Computed values

Formula	Space group	Case	Method	Volume [Å³/atom]
UPdCu4	F-43m	-	DFT-r2SCAN	14.1
Zn₄Hg₂S₅Se	P3m1	-	DFT-r2SCAN	22.1
Na₄Ga₄As₃P	P1	-	DFT-r2SCAN	22.7
InPtSi	Pnma	-	DFT-r2SCAN	17.8
BaIrPtO₆	P312	-	DFT-r2SCAN	15.4
CuCd2InSe4	I-42m	-	DFT-HSE06	26.9
Co₂HfSi₂	I4/mmm	+2% uniaxial deformation along [110]	DFT-PBEsol	13.1
Sc₄SnAsTe₂	P2/m	-	PET-OMat-S (machine-learned potential)	24.5